Computed values

Zn$_{5}$Au$_{8}$Mn [I$\bar{4}$, tetragonal] was studied in DFT (r2SCAN), where its Au–Zn nearest-neighbor distance equals 2.60 Å and its Mn–Au nearest-neighbor distance equals 2.70 Å.